When a neutral Pd vacancy in Pd3Te8 in R-3 (33-atom cell) is calculated with HSE06, the D(E) averaged from about 0.4 eV below to about 0.4 eV above E_F is 0.411 states/eV per atom.
When Cu3 Pt5 in R-3m, no. 166 is calculated with LDA (VWN), the D(E) averaged from about 0.4 eV below to about 0.4 eV above E_F is 0.758 states/eV per atom.
When a neutral S vacancy (site 7 of 7) in Nb3MoS7Se in R3m (36-atom cell) is calculated with GAM, the D(E) averaged from about 0.4 eV below to about 0.4 eV above E_F is 0.513 states/eV per atom.
When Zr_Hf in Hf1 P1 Ti1 in P31m, no. 157 (1/9 substitution) is calculated with r2SCAN+rVV10, the D(E) averaged from about 0.4 eV below to about 0.4 eV above E_F is 0.793 states/eV per atom.
When a neutral P vacancy in La6RhP2S3 in C2/m (36-atom cell) is calculated with HSE06, the D(E) averaged from about 0.4 eV below to about 0.4 eV above E_F is 0.447 states/eV per atom.
When Cd_Cu in θ-Al2Cu in I4/mcm, no. 140 (Cd doping level: 12.5%) is calculated with PBEsol, the D(E) averaged from about 0.4 eV below to about 0.4 eV above E_F is 0.330 states/eV per atom.
We ran WC on a 2D sheet of Nb1 Pt1 S1 Se1 Te2 and found that its D(E) averaged from about 0.4 eV below to about 0.4 eV above E_F is 0.515 states/eV per atom.
We ran SCAN on Li_Cu (site 2 of 3) in Au1 Cu2 Sn1 in Amm2, no. 38 (Li doping level: 25%) and found that its D(E) averaged from about 0.4 eV below to about 0.4 eV above E_F is 0.259 states/eV per atom.